DFT results

| compound | space group | case | functional | remark | result | lab value |
|---|---|---|---|---|---|---|
| CoAl | P63/mmc | - | DFT (PBE) | - | density 5.785 g/cm³; mean distance to the nearest neighbour 2.488 Å; lattice constant a 2.715 Å; lattice constant c 7.726 Å; mean distance from the Al site to its 12 nearest neighbours 2.601 Å | Co0.4989Al0.4989 (alloy, B2, Pm-3m): density 6000 kg/m³ (polycrystal) |
| tetragonal Pt₂GeSi | P4/mmm | at 8 GPa | DFT (PBEsol) | - | density of states within about 0.2 eV of the Fermi level 0.479 states/eV per atom; mean Fermi velocity 6.632 10⁵ m/s | - |
| orthorhombic SnSiO₄ | Cmmm | -0.5% biaxial strain in the (001) plane | DFT (PBEsol) | - | lowest optical phonon at the zone centre (negative if imaginary) 131.1 cm⁻¹ | - |
| Ta3Mo3N4 | P4mm | - | r2SCAN meta-GGA | - | volume 11.6 Å³ per atom | - |
| LiSbTe2 | R3m | - | DFT (PBE) | - | mean electron effective mass 0.36 electron masses | - |
| hexagonal Sn₂SbBr | P6̄m2 | on the lattice of Sn2SbCl | DFT-LDA | doubtful: differences from other cells or methods may come from unequal k-meshes, smearings or other settings | shear modulus (Hill average) 13.35 GPa; Young's modulus (Hill average) 37.04 GPa; elastic constant C11 63.16 GPa; elastic constant C12 46.77 GPa; elastic constant C13 53.22 GPa; elastic constant C33 59.04 GPa | - |
| In2TeSe | Cm | -0.8% uniaxial strain along [100] | PBE+D4 | - | energy relative to the unstrained cell 0.303 meV/atom; uniaxial stress, positive in tension -0.376 GPa | - |
| monoclinic tantalum niobium oxide (Ta₃NbO₈) | P2/m | - | PET-OMat-S (machine-learned potential) | - | shear modulus (Hill average) 100.5 GPa; Young's modulus (Hill average) 263.9 GPa; Poisson's ratio (Hill average) 0.313; longitudinal speed of sound in a polycrystal 6.498 km/s; transverse speed of sound in a polycrystal 3.388 km/s; elastic Debye temperature 492.0 K | - |